Calculated properties

Within Stillinger-Weber (force field), HgCd4ZnS6 (Pm, no. 6) is found to have a transverse speed of sound in a polycrystal of 2.575 km/s and an elastic Debye temperature of 295.8 K.
Within PET-OMat-S (machine-learned potential), Ti2ZrHf3N6 (Pm, no. 6) is found to have a transverse speed of sound in a polycrystal of 3.727 km/s and an elastic Debye temperature of 552.6 K.
Within EAM (force field), ordered Zr0.5Ti0.5W6 (Cmmm, no. 65) is found to have a transverse speed of sound in a polycrystal of 2.720 km/s and an elastic Debye temperature of 356.7 K.
Within MACE-MPA-0 (machine-learned potential), Mg4Li4As3P (P-43m, no. 215) is found to have a transverse speed of sound in a polycrystal of 3.592 km/s and an elastic Debye temperature of 440.6 K.
Within PET-OMat-S (machine-learned potential), CoFe3Ti4 (Im-3m, no. 229) is found to have a transverse speed of sound in a polycrystal of 3.420 km/s and an elastic Debye temperature of 484.6 K.
Si2P2S (Cmc2_1, no. 36) was studied in DFT (PBEsol), where its transverse speed of sound in a polycrystal equals 3.864 km/s and its elastic Debye temperature equals 468.8 K.
Sc6AlInN8 (Cm) was studied in PET-MAD-S 1.6 (machine-learned potential), where its transverse speed of sound in a polycrystal equals 5.564 km/s and its elastic Debye temperature equals 820.0 K.
Within DFT (PBE), Ca2Al7GaO14 (P1) is found to have a transverse speed of sound in a polycrystal of 3.819 km/s and an elastic Debye temperature of 542.8 K.
Within DFT (PBE), CdLi5NaCl8 (Immm, no. 71) is found to have a transverse speed of sound in a polycrystal of 2.375 km/s and an elastic Debye temperature of 290.2 K.
Sn2CoMnO6 (R3, no. 146) was studied in rigid-ion Morse (force field) (remark: not the ground state), where its transverse speed of sound in a polycrystal equals 3.793 km/s and its elastic Debye temperature equals 556.4 K.
Within PET-MAD-S 1.6 (machine-learned potential), ordered Cs0.75K0.25Cl (Pm-3m, no. 221) is found to have a transverse speed of sound in a polycrystal of 1.574 km/s and an elastic Debye temperature of 152.2 K.
Cr4NiZnSe8 (F-43m, no. 216) was studied in PET-OMat-S (machine-learned potential), where its transverse speed of sound in a polycrystal equals 2.247 km/s and its elastic Debye temperature equals 274.3 K.